- cubic TaCoCuAl(110) slab in F4̄3m, #216, 6.3 Å film: MACE-MPA-0 (machine-learned potential) specific surface energy 1.94 J/m^2
- monoclinic Pd₈Au₂Te(100) slab in C2/m, #12, 6.9 Å film: PET-MAD-S 1.6 (machine-learned potential) specific surface energy 1.55 J/m^2
- HfVGe in P4/nmm, (100) surface, 14.6 Å film: GGA-PBEsol specific surface energy 2.65 J/m^2
- ScIrCoIn in F-43m, (110) surface, 4.4 Å film: GGA-PBEsol specific surface energy 1.57 J/m^2
- cubic Sr(111) slab in Im3̄m, #229, 13.5 Å film: WC specific surface energy 0.72 J/m^2
- trigonal SrZnBiH(112̄0) slab in P3m1, #156, 13.5 Å film: PET-OMat-S (machine-learned potential) specific surface energy 0.44 J/m^2
- monoclinic Ta₂W₄Mo(010) slab in Cm, #8, 4.5 Å film: r²SCAN specific surface energy 3.21 J/m^2
- ZrNbAlC in P-6m2, (11-20) surface, 6.3 Å film: r2SCAN+rVV10 specific surface energy 2.51 J/m^2
- tetragonal LaFeCN(100) slab in P4/nmm, #129, 7.2 Å film: GGA-PBEsol specific surface energy 1.90 J/m^2
- Pt5In in C2/m, (010) surface, 8.5 Å film: GGA-PBEsol specific surface energy 2.20 J/m^2
- tetragonal MgHfSb(001) slab in P4/nmm, #129, 22.0 Å film: r²SCAN specific surface energy 0.60 J/m^2
- monoclinic NiAgZn₄(100) slab in C2/m, #12, 12.9 Å film: PET-OMat-S (machine-learned potential) specific surface energy 0.82 J/m^2